Simulation summary

At the r2SCAN meta-GGA level, Hg-doped InSb (F-43m, 4.5×10²⁰ cm⁻³, 3.12% of In sites substituted) (ordered neutral dopants, undoped-host lattice (r2SCAN+rVV10), site sym. -43m) (remark: not checked against measurements) shows an average bond length around Hg of 2.790 Å, a Hg off-center displacement of 0.00 Å and a mean undoped-host bond length at the substitution site of 2.824 Å.